Calculated properties

Formula	Symmetry	System	Method	Softest optical mode frequency at q = 0 (negative if unstable) [1/cm]	Mean electronic dielectric constant ε$_{∞}$	Direction-averaged n(0)
In$_{2}$Al$_{3}$As$_{3}$P$_{2}$	R3m, No. 160	at 1.5 GPa	GGA-PBEsol	39.68	10.05	3.170